DFT results

1. TiGeO$_4$ [C222$_1$, no. 20]: B3LYP calculated E$_g$ (direct) 6.391 eV
2. cotunnite HfO$_2$ [Pnma, no. 62], +2.4% biaxial (001) strain at constant perpendicular cell length: GW (G0W0@r2SCAN) calculated E$_g$ (direct) 4.900 eV [experimental value: unstrained HfO2 (phase not stated): smallest direct gap 5.9 eV]
3. Mg5Se4Te [R3m]: PET-OMat-S (machine-learned potential) volume per atom 28 Å^3/atom
4. Y2RuNiZn [Imm2], -1% biaxial strain in the (001) plane: HSE06 D(E) averaged from about 0.2 eV below to about 0.2 eV above E$_F$ 0.451 states/eV per atom, E$_{strain}$ 2.137 meV/atom, average in-plane stress (tensile positive) -1.760 GPa
5. NbNi2Si2 [Fmmm]: LDA (VWN) D(E) averaged from about 0.4 eV below to about 0.4 eV above E$_F$ 0.564 states/eV per atom
6. CdCu$_4$Sc [F$\bar{4}$3m, no. 216], (110) plane strained biaxially by -1.2%: PBEsol (remark: without LO-TO splitting) highest phonon wavenumber at q = 0 (without LO–TO splitting) 326 1/cm
7. Hg$_2$Cd$_4$S$_4$TeSe [P1, no. 1], (001) plane strained biaxially by +4.5%: Stillinger-Weber (force field) E$_{strain}$ 35.88 meV/atom, average in-plane stress (tensile positive) 4.573 GPa
8. AlLa$_2$Te [Cmcm, no. 63]: PBEsol incompressibility 54 GPa
9. CuBeAs [R$\bar{3}$m, no. 166]: PBEsol wavenumber of the lowest-lying optical phonon at the Brillouin zone centre (negative if imaginary) 35.90 1/cm
10. Al$_5$N$_2$SbP$_2$ [Cm, no. 8]: WC calculated band gap 0.0 eV
11. AlIn$_2$N$_3$ [P$\bar{3}$m1, no. 164], at p = 3 GPa: r2SCAN lattice parameter a 3.136 angstrom, unit cell dimension c 7.773 angstrom, crystallographic density D$_x$ 7.493 g/cm^3, average nearest-neighbor distance ⟨d$_{NN}$⟩ 2.194 angstrom, shortest In nearest-neighbour distance 2.273 angstrom, longest In bond length in the first coordination shell 2.301 angstrom
12. Ti4Fe [I4/m], +1.6% biaxial strain in the (001) plane: HSEsol D(E) averaged from about 0.2 eV below to about 0.2 eV above E$_F$ 0.824 states/eV per atom, E$_{strain}$ 7.664 meV/atom, average in-plane stress (tensile positive) 5.046 GPa